Calculated properties

| formula | space group | case | method | remark | result |
|---|---|---|---|---|---|
| O2 adsorbed on Sc/Si-terminated ScSi(010) (axes c < a < b) | - | - | RPBE//rev-vdW-DF2 | the same calculation in rev-vdW-DF2 missed its lab check on binding energies; the program warned about an electronic state | ΔG_ads (harmonic approximation, 200 °C, 10 Pa) -2.24 eV; ΔG_ads (harmonic approximation, 300 °C, 10 Pa) -2.00 eV; ΔG_ads (harmonic approximation, 400 °C, 10 Pa) -1.77 eV |
| SrAu2In2 | Pnma | r2SCAN structure, axes b < a < c | HSE06 | - | mean Fermi velocity vF 6.86 ×10⁵ m/s |
| monoclinic P21/c Hf0.5Zr0.5O2 with 6.25% cation-site Al doping and 1.56% of O sites vacant for charge compensation | - | +3% biaxial strain relative to the polar phase's (111) plane, lowest-energy orientation for this phase, one Hf15Zr15Al2O63 SQS cell | r²SCAN+rVV10 | not checked against measurements | smallest of the three pseudocubic lattice parameters 4.981 angstrom; pseudocubic lattice parameter bpc, with apc ≤ bpc ≤ cpc 5.136 angstrom; maximum pseudocubic lattice parameter 5.296 angstrom |
| amorphous InGaZnO4 with a low mass density of 4.75 g cm⁻³ | - | Zn atom (bonded to 4 O at 1.88 to 2.34 Å), pristine structure from quench run 8 | r²SCAN with semicore states | such values missed their lab check; a learned potential made the glass; the sign means little, as η is near 1 | electric quadrupole interaction constant C_Q(⁶⁷Zn) -38.2 MHz |
| W (tungsten) | No. 229 | migration of the phosphorus interstitial, at the top of the highest barrier on the 3D diffusion pathway, 6 W neighboring P | r2SCAN | - | shortest phosphorus-tungsten distance 2.17 angstrom; distance between the P atom and the closest W site of the perfect lattice 1.71 angstrom; jump length of P 0.81 angstrom |
| Si(100)-2×1 saturated with one OH and one H per dimer (OH groups aligned on one side of the row) | - | band of the symmetric C-H stretch of CH2 bonded to C and N (the higher in wavenumber of 2 such; one mode per cell) at the reacting site after the step O-H* + Hf(NEtMe)4 → O-Hf(NEtMe)3* + HNEtMe, cell area 1.2 nm² | rev-vdW-DF2 | not checked against measurements; the product may have lower forms | IIR per cell (E ⊥ surface) 6.4 km/mol |
| lanthanum-doped wurtzite GaN (16.7% of cation sites) | - | zero external stress, single Ga40La8N48 SQS cell, concerted ferroelectric switching via layered hexagonal geometry | r²SCAN+rVV10 | - | mean anion displacement relative to the cations 1.278 angstrom; Z* of an anion averaged over its travel -2.98 e |
| amorphous In-Ga-Zn oxide (In:Ga:Zn = 5:1:6) | - | In atom (bonded to 5 O at 2.13 to 2.54 Å), defect-free, quenched sample 2 | r2SCAN | such values missed their lab check, which had only other elements; a learned potential made the glass | C_Q (e²qQ/h) of ¹¹⁵In -187 MHz; asymmetry parameter η of the electric field gradient tensor 0.75 |
| bare Ru(0001) | - | reaction RuCpEt(CO)2 → Ru(C5H5)Et(CO)* + CO* (RuCpEt(CO)2 = dicarbonyl(cyclopentadienyl)(ethyl)ruthenium) at a full inhibitor layer of acetylacetone (enol) (bound by Hacac → C5H7O2* + ½ H2; 2.5 per nm²), less one molecule per cell,, 1.57 nm² cell | r²SCAN+rVV10 | - | Bader charge on the reacting C atom in the transition state 0.36 e |
| gas-phase reaction Zr(NHMe)(OMe)3 → Zr(OMe)3 + NHMe | - | - | CCSD(T)//PBE0-D3(BJ) | not checked against measurements | ΔH_diss(298 K) of the bond 375.3 kJ mol⁻¹ |
| pristine (111) facet of Ni | - | ordered monolayer of the thiol C2H6S (R-SH → RS* + ½ H2, R = ethyl), coverage 4.81 molecules nm⁻², 1 per surface cell | rev-vdW-DF2 | this kind of calculation missed its lab check | height of the monolayer's topmost atom above that of the uncoated surface, excluding hydrogen atoms 3.4 angstrom |
| calcium-doped Hf0.5Zr0.5O2 in the polar Pca2_1 phase, Ca on 6.25% of cation sites with compensating V_O on 3.12% of O sites | - | at zero stress, single quasirandom Hf15Zr15Ca2O62 supercell without domain walls, tensor axes: 1 long axis, 3 along P (P = 0 in fluorite) | LDA | not checked against measurements | C11 373 GPa; C22 376 GPa; C33 378 GPa; C23 134 GPa; C13 134 GPa; C12 162 GPa |
| perovskite-structured KTaO3 | - | (001) film at +1% biaxial strain, space group Amm2, pseudocubic axes a ≤ b, single domain at 0 K and fixed strain | LDA | the same calculation in r2SCAN+rVV10 missed its lab check; the cell is polar, so this may be a frozen ferroelectric's response; the soft mode is very sensitive to the pseudopotentials | static relative permittivity εr (lowest principal value) 79.4; intermediate principal static relative permittivity 234; largest principal zero-frequency dielectric constant 349 |
| an isolated pair of neutral Sn atoms | - | lowest electronic state found, relative to the separate atoms | scalar-relativistic PBE0 | not checked against measurements | interaction energy at a separation of 0.35 Å 9278.2 eV; interaction energy at a separation of 0.4 Å 6457.4 eV; interaction energy at a separation of 0.45 Å 4695.9 eV; interaction energy at a separation of 0.5 Å 3494.9 eV; interaction energy at a separation of 0.6 Å 1986.6 eV; interaction energy at a separation of 0.7 Å 1153.2 eV |
| monoclinic (P21/c) HfO2 with Sn on 6.25% of the cation sites | - | clamped to the polar phase's (001) plane at +2% biaxial strain, in its own lowest orientation, one quasi-random Hf30Sn2O64 cell | r²SCAN+rVV10 | - | mass density 9.967 g/cc; effective polar-mode frequency 342 cm^-1 |
| NH2⁺ + MoCl + 2e⁻ fragmentation channel of gas-phase MoCl(NH2) under electron impact | - | - | PBE0-D3(BJ)//ωB97X-D3(BJ) | not checked against measurements | thermodynamic threshold (T = 0 K) 14.40 eV |
| clean α-Al2O3(0001) slab | - | C atom (in C6H18N3Zr; bonded to 3 H and N; C-N 1.47 Å; one of 5 alike) of reacted ZrCp(NMe2)3 (split into C6H18N3Zr (on Al and O) and C5H5 (on Al)), coverage = 0.73/nm2 | r²SCAN on r²SCAN+rVV10 geometries | other products may be lower | Bader atomic charge q(C) in the electronic ground state 0.32 e; Bader charge of C with the core hole (hole charge included) -0.79 e; Bader electrons gained by the adsorbate upon core-hole creation (overestimates the charge transfer) 0.13; range of initial-state C 1s core-level shifts among like atoms (max − min) 0.50 eV |
| transfer of the cyclic ligand from Ru(cyclo[C(CHCH3)CHCHCHCH])* to the Al-terminated RuAl(100) surface, leaving a bare Ru adatom | - | - | RPBE//rev-vdW-DF2 | this method puts whole depositions too far uphill | ΔE of reaction with adsorbates at infinite separation 0.53 eV |
| CH2CHCHC/Rh(111) adsorption system | - | - | r²SCAN+rVV10//rev-vdW-DF2 | the same calculation in rev-vdW-DF2 missed its lab check; the slab's lower magnetic state isn't used | ΔE_form (ref. CH4(g) and H2(g)) 3.48 eV |
| CH2CC(ads) → CHCC(ads) + H(ads) on Al-terminated θ-phase CuAl2(001) | - | - | r²SCAN+rVV10//rev-vdW-DF2 | the same calculation in rev-vdW-DF2 missed its lab check; the surface itself rearranges | energy barrier for the surface reaction from the adsorbed initial state 1.59 eV |
| bare Mo(110) | - | ordered monolayer of the alkyne C6H10 (R-C≡CH → RCC* + ½ H2, R = butyl), 3.58 molecules per nm², 1 per cell | optB88-vdW on rev-vdW-DF2 geometries | this kind of calculation missed its lab check; such changes were mostly too negative; noisy by about 0.05 eV | work function shift ΔΦ on coating -0.85 eV |
| Cu2O(100) with 5.6 bridging OH per nm² (a model of copper's native oxide) | - | MoCl5 adsorbed on a full inhibitor layer of aniline (bound by aniline + OH* → C6H6N* + H2O; 4.2 per nm²), less one molecule per cell,, 1.43 nm² cell | transition-state theory on HSE06-D3(BJ)//r²SCAN+rVV10 | not checked against measurements; its electronic state is in doubt; the adsorbed precursor is ionized, so this holds only at about one per cell; with estimated vibrations | activation energy of non-dissociative desorption at 400 °C (Arrhenius) 1.81 eV; log10 of the molecular desorption rate constant in s⁻¹ at 250 °C -1.2; log10 of the molecular desorption rate constant in s⁻¹ at 400 °C 2.7; log10 of the molecular desorption rate constant in s⁻¹ at 550 °C 5.1 |
| clean GaN(10-10), strained by −3.0% in its plane | - | neutral Si atom on Ga's site, 1.24 nm² cell | HSE06-D3(BJ)//r²SCAN+rVV10 | r2SCAN+rVV10 missed its lab check; includes a rearrangement of the surface; the reference has a trapped carrier, so it depends on that one's depth | segregation energy from the sixth atomic layer to the top atomic layer, negative if favourable -0.23 eV; subsurface segregation energy from layer 6 to layer 2, negative if favored -1.34 eV; subsurface segregation energy from layer 6 to layer 3, negative if favored -0.32 eV; energy of the atom in the fourth layer relative to the sixth layer -0.39 eV |
| Br incorporated at one Si lattice site lying 2.1 Å under the mixed Ru/Si termination of CsCl-type RuSi(110) | - | - | RPBE on rescaled rev-vdW-DF2 geometries | the same calculation in rev-vdW-DF2 missed its lab check on pure metals | substitution energy of Br for Si (Br referenced to gas-phase HBr minus ½ H2, Si to solid Si) 5.33 eV; E_segr from a like site at 4.2 Å depth to this site (negative if exothermic) -0.17 eV |